Computed values

compound  space group  case  theory  remark  Eb to the dislocation (Eb > 0 attractive), EF − E_VBM = 0.07 eV [eV]  Eb to the dislocation (Eb > 0 attractive), EF − E_VBM = 0.59 eV [eV]
silicon (Si)  Fd-3m, no. 227  Cd substituting for Si at the 90° Shockley partial, Burgers vector 1/6⟨112⟩, line along ⟨110⟩, glide plane (111), core structure: glide set, with the double-period reconstruction, one defect per 15.4 Å of line  r²SCAN  this method missed its lab check  1.15  0.94